Calculated properties

Within hybrid DFT (HSE06), Pb2NbO2(SeO3)2Cl (space group P21) is found to have a theoretical energy gap of 3.63 eV. Measurements on Pb2NbO2(SeO3)2Cl (monoclinic) find a band gap of 3.67 eV.
Within PBE+D3, MgAl2O4 spinel (space group #227) (remark: of the electrons alone, at long wavelengths) is found to have a refractive index (RI) of 1.75 and a Δn of 0.000. As measured, MgAl2O4 (Fd-3m) has a refractive index of 1.718 (spinel, at 589 nm, red gem spinel).